Simulation summary

Within r²SCAN+rVV10, CaCd7Te8 (F-43m, #216) is found to have a shear modulus G of 10 GPa and an E-modulus of 28 GPa.
MoMn3B4 (Pmm2) was studied in r²SCAN, where its shear modulus G equals 192 GPa and its E-modulus equals 460 GPa.
DyBi (Fm-3m) was studied in r²SCAN, where its shear modulus G equals 37 GPa and its E-modulus equals 93 GPa.
Within r²SCAN, HgMn2Ti3 (P4/mmm, #123) is found to have a shear modulus G of 50 GPa and an E-modulus of 126 GPa.
PdTc2Zr3 (P4/mmm, #123) was studied in r²SCAN, where its shear modulus G equals 69 GPa and its E-modulus equals 182 GPa.
In3Se (R-3m, #166) was studied in r²SCAN+rVV10, where its shear modulus G equals 20 GPa and its E-modulus equals 51 GPa.
Within r²SCAN, La4O4SeS2 (Amm2) is found to have a shear modulus G of 35 GPa and an E-modulus of 93 GPa.
Within r²SCAN+U, O4TaV (I41md, #109) is found to have a shear modulus G of 105 GPa and an E-modulus of 274 GPa.
Cu2S2SnTe2Zn (C2, #5) was studied in r²SCAN+rVV10, where its shear modulus G equals 27 GPa and its E-modulus equals 72 GPa.
Within r²SCAN, MgTa2N4 (Cmcm) is found to have a shear modulus G of 93 GPa and an E-modulus of 245 GPa.
Within r²SCAN+rVV10, Mg2GaPN4 (Pmn21) is found to have a shear modulus G of 89 GPa and an E-modulus of 229 GPa.
Within r²SCAN, Ga2La4Sn5 (P2/m, #10) is found to have a shear modulus G of 41 GPa and an E-modulus of 100 GPa.
Within PBEsol, Tb2CoGa8 (P4/mmm) is found to have a shear modulus G of 55 GPa and an E-modulus of 137 GPa.
K2MnSe2 (Ibam, #72) was studied in r²SCAN, where its shear modulus G equals 11 GPa and its E-modulus equals 28 GPa.
Within r²SCAN, CaPdAlSi2 (I-4m2) is found to have a shear modulus G of 56.3 GPa and an E-modulus of 143 GPa.
Sc3Se3S (Pm-3m) was studied in r²SCAN+rVV10, where its shear modulus G equals 57 GPa and its E-modulus equals 140 GPa.
FeCo5Ga4 (P4/mmm) was studied in r²SCAN, where its shear modulus G equals 96 GPa and its E-modulus equals 247 GPa.
TaOsTe4 (Pmn21) was studied in r²SCAN+rVV10, where its shear modulus G equals 22 GPa and its E-modulus equals 56 GPa.
Ge3Y (Cmcm, #63) was studied in PBEsol, where its shear modulus G equals 57 GPa and its E-modulus equals 139 GPa.
Within r²SCAN, HfMoZn4 (F-43m) is found to have a shear modulus G of 93 GPa and an E-modulus of 232 GPa.
Within r²SCAN, pyrite-type O2Rh is found to have a shear modulus G of 149 GPa and an E-modulus of 382 GPa.
Within r²SCAN+rVV10, Br2NbSe2 (P-1, #2) is found to have a shear modulus G of 16 GPa and an E-modulus of 40 GPa.
GdPd (Cmcm, #63) was studied in r²SCAN, where its shear modulus G equals 23 GPa and its E-modulus equals 64 GPa.
Within r²SCAN, CuOZr3 (Cmcm, #63) is found to have a shear modulus G of 70 GPa and an E-modulus of 181 GPa.
Ca2Rh2Al (C2/c) was studied in r²SCAN, where its shear modulus G equals 33 GPa and its E-modulus equals 86 GPa.
CoNiSi (Pnma, #62) was studied in r²SCAN, where its shear modulus G equals 95 GPa and its E-modulus equals 247 GPa.
CdMgSeTe (R3m, #160) was studied in r²SCAN+rVV10, where its shear modulus G equals 15 GPa and its E-modulus equals 40 GPa.
Within r²SCAN+rVV10, PbSi3Te4 (R3m, #160) is found to have a shear modulus G of 18 GPa and an E-modulus of 46 GPa.
Au3HfTe4 (P-43m, #215) was studied in r²SCAN, where its shear modulus G equals 14 GPa and its E-modulus equals 36 GPa.
KLiSn (I4/mmm, #139) was studied in r²SCAN, where its shear modulus G equals 11 GPa and its E-modulus equals 27 GPa.
Within r²SCAN, NiRhSr (Imma, #74) is found to have a shear modulus G of 42 GPa and an E-modulus of 109 GPa.
Within PBEsol, Ca2InO6Ta (P21/c, #14) is found to have a shear modulus G of 80 GPa and an E-modulus of 205 GPa.